Calculated properties

Ba4ZnTiTa2O12 (I41/amd) was studied in r²SCAN, where its magnitude of CQ(Zn) equals 9.98 MHz, its highest NQR transition frequency for Zn equals 2.99 MHz, its electric field gradient Vzz at Ti equals -2.62 ×10²¹ V/m², its Ti quadrupolar asymmetry parameter ηQ equals 0.00, its magnitude of CQ(Ti) equals 15.7 MHz and its highest NQR transition frequency for Ti equals 3.35 MHz.

Within r2SCAN+rVV10, monoclinic AlBr7Zr (Pc, No. 7) is found to have a magnitude of CQ(Zr) of 21.3 MHz and a highest NQR transition frequency for Zr of 6.09 MHz.

rhombohedral BaCuIr2 (R3m, No. 160) was studied in r²SCAN, where its magnitude of CQ(Cu) equals 29.2 MHz and its highest NQR transition frequency for Cu equals 14.6 MHz.

monoclinic Al3Ca2Ni2 (C2/m, No. 12) was studied in r²SCAN, where its magnitude of CQ(Ni) equals 12.8 MHz and its highest NQR transition frequency for Ni equals 7.34 MHz.

Within r2SCAN+rVV10, trigonal Ag2EuSb2Sr (P-3m1, No. 164) is found to have a magnitude of CQ(Eu) of 25.6 MHz, a highest NQR transition frequency for Eu of 7.68 MHz, an electric field gradient Vzz at Ag of 14.9 ×10²¹ V/m², an Ag quadrupolar asymmetry parameter ηQ of 0.00, an electric field gradient Vzz at Sb of -13.5 ×10²¹ V/m² and a Sb quadrupolar asymmetry parameter ηQ of 0.00.

Within r2SCAN+rVV10, monoclinic BeCsDySe3 (P21/m, No. 11) is found to have a magnitude of CQ(Be) of 0.353 MHz and a highest NQR transition frequency for Be of 0.178 MHz.

Li6CeU2N6 (P-3) was studied in r²SCAN, where its magnitude of CQ(N) equals 0.437 MHz and its highest NQR transition frequency for N equals 0.419 MHz.

Within r²SCAN, trigonal As2MgPbZn (P3m1, No. 156) is found to have a magnitude of CQ(Zn) of 7.47 MHz, a highest NQR transition frequency for Zn of 2.24 MHz, an electric field gradient Vzz at Pb of 1.77 ×10²¹ V/m² and a Pb quadrupolar asymmetry parameter ηQ of 0.00.

SrPdAu (C2/m) was studied in r²SCAN, where its magnitude of CQ(Pd) equals 59.9 MHz and its highest NQR transition frequency for Pd equals 17.3 MHz.

triclinic C14H16N6NiO4S2 (P-1, No. 2) was studied in r2SCAN+rVV10, where its magnitude of CQ(S) equals 36.5 MHz and its highest NQR transition frequency for S equals 18.3 MHz.

Within r2SCAN+rVV10, rhombohedral BiCrSe2 (R-3m, No. 166) is found to have a magnitude of CQ(Cr) of 4.00 MHz, a highest NQR transition frequency for Cr of 2.00 MHz, an electric field gradient Vzz at Se of 10.4 ×10²¹ V/m² and a Se quadrupolar asymmetry parameter ηQ of 0.00.

Within r2SCAN+U, CsNiPdF6 (C2) is found to have a magnitude of CQ(Ni) of 9.47 MHz and a highest NQR transition frequency for Ni of 4.74 MHz.

Within r2SCAN+U+rVV10, monoclinic Br4Cl2K2Mn (C2/m, No. 12) is found to have a magnitude of CQ(Mn) of 11.2 MHz, a highest NQR transition frequency for Mn of 3.36 MHz, an electric field gradient Vzz at Br of 40.7 ×10²¹ V/m², a Br quadrupolar asymmetry parameter ηQ of 0.07, a magnitude of CQ(Br) of 304 MHz and a highest NQR transition frequency for Br of 152 MHz.

triclinic C10H12IN3O (P-1, No. 2) was studied in r2SCAN+rVV10, where its magnitude of CQ(I) equals 70.1 MHz and its highest NQR transition frequency for I equals 20.3 MHz.

Within r2SCAN+rVV10, CuC3NH4I (P-1) is found to have a magnitude of CQ(Cu) of 26.5 MHz, a highest NQR transition frequency for Cu of 13.6 MHz, an electric field gradient Vzz at I of 25.9 ×10²¹ V/m², an I quadrupolar asymmetry parameter ηQ of 0.63, a magnitude of CQ(I) of 430 MHz and a highest NQR transition frequency for I of 121 MHz.

tetragonal La2MgS4 (I-42d, No. 122) was studied in r²SCAN, where its magnitude of CQ(Mg) equals 10.8 MHz, its highest NQR transition frequency for Mg equals 3.23 MHz, its electric field gradient Vzz at S equals -3.91 ×10²¹ V/m², its S quadrupolar asymmetry parameter ηQ equals 0.91, its magnitude of CQ(S) equals 6.56 MHz and its highest NQR transition frequency for S equals 3.70 MHz.

Within r2SCAN+rVV10, monoclinic C14H18Cl2N2PdS2 (P21/c, No. 14) is found to have a magnitude of CQ(S) of 39.6 MHz, a highest NQR transition frequency for S of 21.6 MHz, an electric field gradient Vzz at Cl of 16.1 ×10²¹ V/m², a Cl quadrupolar asymmetry parameter ηQ of 0.18, a magnitude of CQ(Cl) of 31.8 MHz and a highest NQR transition frequency for Cl of 16.0 MHz.

monoclinic Cl6InSnTi (C2, No. 5) was studied in r2SCAN+U+rVV10, where its magnitude of CQ(Ti) equals 29.2 MHz, its highest NQR transition frequency for Ti equals 6.26 MHz, its electric field gradient Vzz at Sn equals -7.88 ×10²¹ V/m² and its Sn quadrupolar asymmetry parameter ηQ equals 0.76.

Within r²SCAN, tetragonal AsNi9Ti2 (P4/mmm, No. 123) is found to have a magnitude of CQ(As) of 22.1 MHz and a highest NQR transition frequency for As of 11.1 MHz.

Within r2SCAN+rVV10, orthorhombic NbRbS3 (Cmc21, No. 36) is found to have a magnitude of CQ(Nb) of 66.4 MHz and a highest NQR transition frequency for Nb of 11.1 MHz.

Within r²SCAN, HfZrTiNi2Pd2As4 (Pm) is found to have a magnitude of CQ(Zr) of 20.6 MHz, a highest NQR transition frequency for Zr of 5.73 MHz, an electric field gradient Vzz at Ti of -1.45 ×10²¹ V/m², a Ti quadrupolar asymmetry parameter ηQ of 0.53, a magnitude of CQ(Ti) of 8.66 MHz and a highest NQR transition frequency for Ti of 1.80 MHz.

orthorhombic ordered Hf0.5Ti0.5Pt (Amm2, No. 38) was studied in r²SCAN, where its magnitude of CQ(Ti) equals 5.79 MHz and its highest NQR transition frequency for Ti equals 1.12 MHz.

monoclinic NbO4V (C2/m, No. 12) was studied in r2SCAN+U, where its magnitude of CQ(V) equals 9.78 MHz and its highest NQR transition frequency for V equals 2.09 MHz.

orthorhombic BaCrMg2N4 (Pmn21, No. 31) was studied in r²SCAN, where its magnitude of CQ(Mg) equals 7.32 MHz, its highest NQR transition frequency for Mg equals 2.03 MHz, its electric field gradient Vzz at Cr equals -4.28 ×10²¹ V/m², its Cr quadrupolar asymmetry parameter ηQ equals 0.31, its magnitude of CQ(Cr) equals 15.5 MHz and its highest NQR transition frequency for Cr equals 7.89 MHz.